- Pd₈Zn₂Pb in C2/m: DFT-PBEsol volume 15 Å3/atom
- CoRhAl in F4̄3m, on the lattice of CoCuAl: DFT (r2SCAN) density of states within about 0.2 eV of the Fermi energy 0.731 states/eV per atom, mean Fermi speed 3.540 10⁵ m/s, spin polarisation in the vicinity of the Fermi level -57.59 %, largest atomic spin magnetic moment 1.932 μ_B